Calculated properties

Compound; Case; Method; Remark; Result
gaseous Bi(NMe2)3; name: tris(dimethylamido)bismuth; G0W0@ωB97X-D3(BJ)//ωB97X-D3(BJ); not checked against measurements; "binding energy of occupied level 14 counted down from the HOMO, degenerate levels counted once 15.5 eV; binding energy of occupied level 15 counted down from the HOMO, degenerate levels counted once 15.5 eV; binding energy of occupied level 16 counted down from the HOMO, degenerate levels counted once 17.9 eV; binding energy of occupied level 17 counted down from the HOMO, degenerate levels counted once 19.6 eV; binding energy of occupied level 18 counted down from the HOMO, degenerate levels counted once 20.6 eV; binding energy of occupied level 19 counted down from the HOMO, degenerate levels counted once 22.5 eV"
gaseous SbCl3(NH3); name: amminetrichloroantimony; G0W0@ωB97X-D3(BJ)//ωB97X-D3(BJ); not checked against measurements; binding energy of occupied level 14 counted down from the HOMO, degenerate levels counted once 28.8 eV
gaseous Te(tBu)F; name: (tert-butyl)fluorotellurium; G0W0@ωB97X-D3(BJ)//ωB97X-D3(BJ); not checked against measurements; "binding energy of occupied level 14 counted down from the HOMO, degenerate levels counted once 20.3 eV; binding energy of occupied level 15 counted down from the HOMO, degenerate levels counted once 22.7 eV; binding energy of occupied level 16 counted down from the HOMO, degenerate levels counted once 25.9 eV; binding energy of occupied level 17 counted down from the HOMO, degenerate levels counted once 35.3 eV"
gaseous InF3(OMe2); name: (dimethyl ether)trifluoroindium; G0W0@ωB97X-D3(BJ)//ωB97X-D3(BJ); not checked against measurements; "binding energy of occupied level 14 counted down from the HOMO, degenerate levels counted once 25.6 eV; binding energy of occupied level 15 counted down from the HOMO, degenerate levels counted once 25.7 eV; binding energy of occupied level 16 counted down from the HOMO, degenerate levels counted once 34.1 eV; binding energy of occupied level 17 counted down from the HOMO, degenerate levels counted once 34.7 eV"
gaseous MgCl(NHtBu); name: (tert-butylamido)chloromagnesium; G0W0@ωB97X-D3(BJ)//ωB97X-D3(BJ); not checked against measurements; "binding energy of occupied level 14 counted down from the HOMO, degenerate levels counted once 22.4 eV; binding energy of occupied level 15 counted down from the HOMO, degenerate levels counted once 22.9 eV; binding energy of occupied level 16 counted down from the HOMO, degenerate levels counted once 23.7 eV; binding energy of occupied level 17 counted down from the HOMO, degenerate levels counted once 23.8 eV; binding energy of occupied level 18 counted down from the HOMO, degenerate levels counted once 27.0 eV"
gaseous ZnEt(OSiMe3); name: ethyl(trimethylsiloxo)zinc; G0W0@ωB97X-D3(BJ)//ωB97X-D3(BJ); not checked against measurements; "binding energy of occupied level 14 counted down from the HOMO, degenerate levels counted once 17.1 eV; binding energy of occupied level 15 counted down from the HOMO, degenerate levels counted once 17.4 eV; binding energy of occupied level 16 counted down from the HOMO, degenerate levels counted once 20.2 eV; binding energy of occupied level 17 counted down from the HOMO, degenerate levels counted once 21.8 eV; binding energy of occupied level 18 counted down from the HOMO, degenerate levels counted once 22.7 eV; binding energy of occupied level 19 counted down from the HOMO, degenerate levels counted once 24.0 eV"
gaseous Sn(OEt)4; name: tetraethoxotin; G0W0@ωB97X-D3(BJ)//ωB97X-D3(BJ); not checked against measurements; "binding energy of occupied level 14 counted down from the HOMO, degenerate levels counted once 17.2 eV; binding energy of occupied level 15 counted down from the HOMO, degenerate levels counted once 20.2 eV; binding energy of occupied level 16 counted down from the HOMO, degenerate levels counted once 20.7 eV; binding energy of occupied level 17 counted down from the HOMO, degenerate levels counted once 23.9 eV; binding energy of occupied level 18 counted down from the HOMO, degenerate levels counted once 30.2 eV"
gaseous SnCpMe3; name: (cyclopentadienyl)trimethyltin; G0W0@ωB97X-D3(BJ)//ωB97X-D3(BJ); not checked against measurements; "binding energy of occupied level 14 counted down from the HOMO, degenerate levels counted once 22.2 eV; binding energy of occupied level 15 counted down from the HOMO, degenerate levels counted once 22.4 eV; binding energy of occupied level 16 counted down from the HOMO, degenerate levels counted once 26.2 eV"
gaseous BCl2(StBu); name: (tert-butanethiolato)dichloroborane; G0W0@ωB97X-D3(BJ)//ωB97X-D3(BJ); not checked against measurements; "binding energy of occupied level 14 counted down from the HOMO, degenerate levels counted once 22.4 eV; binding energy of occupied level 15 counted down from the HOMO, degenerate levels counted once 22.8 eV; binding energy of occupied level 16 counted down from the HOMO, degenerate levels counted once 25.2 eV; binding energy of occupied level 17 counted down from the HOMO, degenerate levels counted once 26.1 eV; binding energy of occupied level 18 counted down from the HOMO, degenerate levels counted once 26.4 eV"